With ωB97M-V/SMD//B3LYP-D4, we obtain for acid hydrolysis of the Ga–P bond in the GaP cluster model GaCl2(H2O)-PH2 by aqueous H3O⁺ (hydrolytic pathway, 1 M etchant, 3 added explicit waters) (remark: this method missed its lab check; the metal has fewer neighbors than in many solids, so may react far more easily than its film; the metal may hold too few waters; ωB97M-V's barriers on metals are below measured ones) a Gibbs energy of activation at 25 °C taken as the largest increase from the reactants or any preceding minimum of 62.8 kJ mol⁻¹ and a log10 of the pseudo-first-order Eyring rate constant per bond in s⁻¹ at 25 °C and 1 mol/L etchant of 1.8.
With ωB97M-V/SMD//B3LYP-D4, we obtain for the aqueous cleavage of the Zn-O bond of Zn(OH)(H2O)2-OZn(OH)(H2O)2 (a cluster model of an oxide of In, Ga, Zn or Sn, such as IGZO or ITO) by NH2OH (by its O) (microsolvated by 3 extra waters, 1 mol/L etchant, metal binds the entering ligand first) (remark: this method missed its lab check; the metal has fewer neighbors than in many solids, so may react far more easily than its film; the metal may hold too few waters; ωB97M-V's barriers on metals are below measured ones; forms with a further bridge, which can be much lower, were left out) an effective activation Gibbs energy at 25 °C (maximum rise above the lowest preceding minimum, reactants and off-path minima included) of 41.5 kJ mol⁻¹ and a log10 of the pseudo-first-order Eyring rate constant per bond in s⁻¹ at 25 °C and 1 mol/L etchant of 5.5.
Calculations on the aqueous cleavage of the Ge-O bond of Ge(OH)2F-OGe(OH)3 (a cluster model of GeO2) by HF (3 further explicit waters, etchant at 1 mol/L, an alternative to the lowest path found, associative path) with ωB97M-V/C-PCM//B3LYP-D4 (remark: this method missed its lab check) yield a Gibbs energy of activation at 25 °C taken as the largest increase from the reactants or any preceding minimum of 28.6 kJ mol⁻¹.
Calculations on the aqueous cleavage of the Si-Si bond of SiHF-Si on an edge of a ten-atom cage cut from silicon and capped with H, as on a (100) face (a cluster model of silicon) by HF (3 further explicit waters, etchant at 1 mol/L, associative path) with LC-ωPBE-D3(BJ)/SMD//B3LYP-D4 (remark: this method missed its lab check; B3LYP-D4 and ωB97M-V disagree, so the saddle may be misplaced) yield a Gibbs energy of activation at 25 °C taken as the largest increase from the reactants or any preceding minimum of 87.0 kJ mol⁻¹ and a log10 of the pseudo-first-order Eyring rate constant per bond in s⁻¹ at 25 °C and 1 mol/L etchant of -2.5.
With LC-ωPBE-D3(BJ)/SMD//B3LYP-D4, we obtain for H3O⁺-assisted Si–O bond scission by HF in the zirconium silicate cluster Si(OH)3-OZr(OH)3 in water (3 additional explicit water molecules, 1 M preassociated etchant, associative pathway) (remark: this method missed its lab check; the metal has fewer neighbors than in many solids, so may react far more easily than its film; the metal may hold too few waters; forms with a further bridge, which can be much lower, were left out) a Gibbs energy of activation at 25 °C taken as the largest increase from the reactants or any preceding minimum of 48.2 kJ mol⁻¹ and a log10 of the Eyring rate constant per bond (s⁻¹) at 25 °C and 1 M preassociated etchant of 4.3.
With ωB97M-V/C-PCM//B3LYP-D4, we obtain for cleavage of the Zr–O bond of Zr(OH)3–OSi(OH)3, a molecular model of zirconium silicate, by H2O2 in aqueous solution with retention of the O–O linkage (microsolvated by 3 extra waters, 1 mol/L etchant, metal binds the entering ligand first) (remark: this method missed its lab check; the metal has fewer neighbors than in many solids, so may react far more easily than its film; the metal may hold too few waters; ωB97M-V's barriers on metals are below measured ones; forms with a further bridge, which can be much lower, were left out) a Gibbs energy of activation at 25 °C taken as the largest increase from the reactants or any preceding minimum of 57.6 kJ mol⁻¹ and a log10 of the pseudo-first-order Eyring rate constant per bond in s⁻¹ at 25 °C and 1 mol/L etchant of 2.7.
With PBE0-D3(BJ)/SMD//B3LYP-D4, we obtain for the aqueous cleavage of the Si-N bond of Si(OPO(OH)2)(OH)2-NHSiH3 (a cluster model of nitride in phosphoric acid) by OH⁻ (with 3 extra explicit water molecules and 1 M etchant, via an associative route other than the lowest route identified) (remark: this method missed its lab check; ωB97M-V's Si-N barriers are far below those from measured etch rates) a Gibbs energy of activation at 25 °C taken as the largest increase from the reactants or any preceding minimum of 64.4 kJ mol⁻¹.
With LC-ωPBE-D3(BJ)/SMD//B3LYP-D4, we obtain for the aqueous cleavage of the Si-Si bond of SiH3-SiH3 (a cluster model of silicon) by water (helped by NH3) (3 further explicit waters, etchant at 1 mol/L, associative path) (remark: this method missed its lab check) a Gibbs energy of activation at 25 °C taken as the largest increase from the reactants or any preceding minimum of 93.8 kJ mol⁻¹ and a log10 of the pseudo-first-order Eyring rate constant per bond in s⁻¹ at 25 °C and 1 mol/L etchant of -3.6.
Calculations on the aqueous cleavage of the Ge-O bond of GeCl(OH)2-OGeH3 (a cluster model of GeO2) by OH⁻ (3 further explicit waters, etchant at 1 mol/L, associative path) with ωB97M-V/C-PCM//B3LYP-D4 (remark: this method missed its lab check) yield a Gibbs energy of activation at 25 °C taken as the largest increase from the reactants or any preceding minimum of 64.6 kJ mol⁻¹ and a log10 of the pseudo-first-order Eyring rate constant per bond in s⁻¹ at 25 °C and 1 mol/L etchant of 1.5.
With PBE0-D3(BJ)/SMD//B3LYP-D4, we obtain for the aqueous cleavage of the Si-Si bond of Si(SiH3)(PH2)(OH)-SiH3 (a cluster model of silicon with phosphorus) by HF2⁻ (extra explicit waters: 3, etchant: 1 M, mechanism: associative) (remark: this method missed its lab check) a Gibbs energy of activation at 25 °C taken as the largest increase from the reactants or any preceding minimum of 80.5 kJ mol⁻¹ and a log10 of the pseudo-first-order Eyring rate constant per bond in s⁻¹ at 25 °C and 1 mol/L etchant of -1.3.
Calculations on the H3O⁺-assisted cleavage of the Si–N bond of Si(NH2)2F-NH2 (a Si3N4 model cluster) by HF in water (3 additional explicit water molecules, 1 M preassociated etchant, associative pathway) with LC-ωPBE-D3(BJ)/SMD//B3LYP-D4 (remark: this method missed its lab check; a lower path may exist; ωB97M-V's Si-N barriers are far below those from measured etch rates) yield a Gibbs energy of activation at 25 °C taken as the largest increase from the reactants or any preceding minimum of 60.5 kJ mol⁻¹ and a log10 of the Eyring rate constant per bond (s⁻¹) at 25 °C and 1 M preassociated etchant of 2.2.
Calculations on the scission by aqueous HF2⁻ of the Ge–N bond in a Ge(OH)3-NH2 cluster modeling the oxidized surface of germanium nitride (extra explicit waters: 3, etchant: 1 M, mechanism: associative) with r²SCAN-D4/SMD//B3LYP-D4 (remark: this method missed its lab check) yield a Gibbs energy of activation at 25 °C taken as the largest increase from the reactants or any preceding minimum of 30.5 kJ mol⁻¹ and a log10 of the pseudo-first-order Eyring rate constant per bond in s⁻¹ at 25 °C and 1 mol/L etchant of 7.5.
Calculations on the aqueous cleavage of the Si-O bond of SiF3-OAs(OH)2 (a cluster model of arsenic-doped oxide) by water (associative route in pure H₂O, 3 explicit waters in addition to the reactants) with PBE0-D3(BJ)/SMD//B3LYP-D4 (remark: this method missed its lab check) yield a Gibbs energy of activation at 25 °C taken as the largest increase from the reactants or any preceding minimum of 25.9 kJ mol⁻¹ and a common logarithm of the transition-state theory (TST) rate per bond per second in pure water at 25 °C of 8.3.
Calculations on the Si-N cleavage reaction in silicon nitride wet etching by aqueous H2PO4⁻ (model cluster Si(OH)3-N(SiH3)2) (with 3 extra explicit water molecules and 1 M etchant, via an associative route other than the lowest route identified) with ωB97M-V/SMD//B3LYP-D4 (remark: this method missed its lab check; ωB97M-V's Si-N barriers are far below those from measured etch rates) yield a Gibbs energy of activation at 25 °C taken as the largest increase from the reactants or any preceding minimum of 71.5 kJ mol⁻¹.
Calculations on the cleavage of the Si–O bond by aqueous H2F3⁻ in the Si(OH)3-OSiH3 cluster model of SiO2 (with 3 extra explicit water molecules and 1 M etchant, via an associative route other than the lowest route identified) with PBE0-D3(BJ)/SMD//B3LYP-D4 (remark: this method missed its lab check) yield a Gibbs energy of activation at 25 °C taken as the largest increase from the reactants or any preceding minimum of 52.2 kJ mol⁻¹.
Calculations on the aqueous cleavage of the Si-O bond of Si(OH)3-OSiH3 (a cluster model of SiO2) by water (helped by H3PO4) (3 further explicit waters, etchant at 1 mol/L, an alternative to the lowest path found, associative path) with r²SCAN-D4/SMD//B3LYP-D4 (remark: this method missed its lab check) yield a Gibbs energy of activation at 25 °C taken as the largest increase from the reactants or any preceding minimum of 73.7 kJ mol⁻¹.
Calculations on the aqueous cleavage of the Si-Cl bond of Si(SiH3)3-Cl (a cluster model of silicon after a halogen's etch) by water (3 further explicit waters, in pure water, associative path) with PBE0-D3(BJ)/SMD//B3LYP-D4 (remark: this method missed its lab check) yield a Gibbs energy of activation at 25 °C taken as the largest increase from the reactants or any preceding minimum of 28.2 kJ mol⁻¹ and a common logarithm of the transition-state theory (TST) rate per bond per second in pure water at 25 °C of 7.9.
With ωB97M-V/SMD//B3LYP-D4, we obtain for TaO(OH)2–OTaO(OH)2 + H2O (aqueous Ta–O cleavage, Ta2O5 cluster model) (hydrolysis pathway, in pure water, 3 extra water molecules treated explicitly) (remark: this method missed its lab check; the metal has fewer neighbors than in many solids, so may react far more easily than its film; the metal may hold too few waters; ωB97M-V's barriers on metals are below measured ones; forms with a further bridge, which can be much lower, were left out) a Gibbs energy of activation at 25 °C taken as the largest increase from the reactants or any preceding minimum of 62.4 kJ mol⁻¹ and a common logarithm of the transition-state theory (TST) rate per bond per second in pure water at 25 °C of 1.9.
Calculations on the aqueous cleavage of the Si-Si bond of SiH2(OH)-Si(SiH3)3 (a cluster model of silicon) by OH⁻ (3 further explicit waters, etchant at 1 mol/L, associative path) with PBE0-D3(BJ)/SMD//B3LYP-D4 (remark: this method missed its lab check) yield a Gibbs energy of activation at 25 °C taken as the largest increase from the reactants or any preceding minimum of 64.2 kJ mol⁻¹ and a log10 of the pseudo-first-order Eyring rate constant per bond in s⁻¹ at 25 °C and 1 mol/L etchant of 1.5.
With LC-ωPBE-D3(BJ)/SMD//B3LYP-D4, we obtain for the aqueous cleavage of the Si-O bond of Si(OH)3-OSiH3 (a cluster model of SiO2) by F⁻ (6 further explicit waters, etchant at 1 mol/L, associative path) (remark: this method missed its lab check) a Gibbs energy of activation at 25 °C taken as the largest increase from the reactants or any preceding minimum of 66.4 kJ mol⁻¹ and a log10 of the pseudo-first-order Eyring rate constant per bond in s⁻¹ at 25 °C and 1 mol/L etchant of 1.2.
Calculations on the aqueous cleavage of the Si-F bond of Si(OH)3-F by water (helped by HF) (3 further explicit waters, etchant at 1 mol/L, associative path) with PBE0-D3(BJ)/SMD//B3LYP-D4 (remark: this method missed its lab check) yield a Gibbs energy of activation at 25 °C taken as the largest increase from the reactants or any preceding minimum of 75.0 kJ mol⁻¹ and a log10 of the pseudo-first-order Eyring rate constant per bond in s⁻¹ at 25 °C and 1 mol/L etchant of -0.3.
With ωB97M-V/C-PCM//B3LYP-D4, we obtain for the Si–O bond-breaking reaction of the SiO2 model cluster Si(OSiH3)2(OH)-OSiH3 with HF and AcOH in water (3 extra explicit H2O, [preassociated etchant] = 1 M, associative alternative to the lowest-energy path found) (remark: this method missed its lab check) a Gibbs energy of activation at 25 °C taken as the largest increase from the reactants or any preceding minimum of 59.7 kJ mol⁻¹.
Calculations on the aqueous cleavage of the Si-Si bond of Si(OSiH3)3-SiH3 (a cluster model of silicon under its native oxide) by HF2⁻ (3 further explicit waters, etchant at 1 mol/L, associative path) with PBE0-D3(BJ)/SMD//B3LYP-D4 (remark: this method missed its lab check; B3LYP-D4 and ωB97M-V disagree, so the saddle may be misplaced) yield a Gibbs energy of activation at 25 °C taken as the largest increase from the reactants or any preceding minimum of 82.8 kJ mol⁻¹ and a log10 of the pseudo-first-order Eyring rate constant per bond in s⁻¹ at 25 °C and 1 mol/L etchant of -1.7.
Calculations on GeF3–SiH3 + H2O (aqueous Ge–Si cleavage, SiGe cluster model) (neat H₂O, 3 added explicit H₂O, associative route other than the lowest-lying one located) with r²SCAN-D4/SMD//B3LYP-D4 (remark: this method missed its lab check; ωB97M-V's barriers for Ge and SiGe are far above those from measured etch rates) yield a Gibbs energy of activation at 25 °C taken as the largest increase from the reactants or any preceding minimum of 163.3 kJ mol⁻¹.